orthorhombic AlAsSe$_3$ (Cmc2$_1$)
functional: r2SCAN+rVV10
mean electron effective mass: 0.40 m_e

Na3Sc(BO3)2 (P-3m1)
functional: HSE06
calculated band gap: 4.57 eV